Simulation summary

LDA gives an Ag substitutional on Ni (site 2 of 3) in monoclinic PtNi₃Si₄ in Pm (1 of 12 replaced) a density of states N(E) averaged over approximately EF ± 0.4 eV of 0.308 states/eV per atom. PBE gives the (112̄0) facet of rhombohedral GaInNAs in R3m (7.4 Å thick) a mean nearest-neighbour distance of 2.177 Å, a distance between the top and bottom atomic planes of the slab of 6.964 Å and a shortest interatomic distance of 1.937 Å. PBE+D3 predicts that a Tl substitutional on Hg in tetragonal Al₂HgS₄ in I4₁/amd (1 of 4 replaced) (remark: doubtful) has a calculated largest Eg near the Fermi energy of 0.431 eV. rev-vdW-DF2 gives Ga substituting for Ge (next to 1 Mo, 5 Si and 4 W) in WMoGe2Si2 in P4mm (25% Ga) a density of states N(E) averaged over approximately EF ± 0.4 eV of 0.246 states/eV per atom.